Simulation summary

Within r2SCAN, tetragonal GaInZnPd [I4mm, #107] is found to have an interband ε2 (0.5 eV) of 30, an interband ε2 (0.75 eV) of 41, an interband ε2 (1 eV) of 62, an interband ε2 (1.25 eV) of 39, an interband ε2 (1.5 eV) of 22 and an interband ε2 (2 eV) of 20.
cubic Zn2PtZr [F-43m, #216] was studied in r2SCAN, where its interband ε2 (3 eV) equals 14 and its interband ε2 (5 eV) equals 13.
orthorhombic ScY3Sb2 [Immm, #71] was studied in r²SCAN+rVV10, where its interband ε2 (3 eV) equals 13 and its interband ε2 (5 eV) equals 9.7.
monoclinic Sn2AuPdLa [P2_1/m, #11] was studied in r2SCAN, where its interband ε2 (0.5 eV) equals 45, its interband ε2 (0.75 eV) equals 33, its interband ε2 (1 eV) equals 20, its interband ε2 (1.25 eV) equals 15, its interband ε2 (1.5 eV) equals 16 and its interband ε2 (2 eV) equals 17.